Computed values

Al4PdSi (space group #141), neutral V_Si center, 48-atom simulation cell; HSE06 hybrid DFT; density of states within about 0.4 eV of the Fermi energy 0.233 states/eV per atom
BaAl2Ti2O8 (space group P-3); r2SCAN+D3(BJ) (remark: doubtful); conduction-band effective mass 5.84 m₀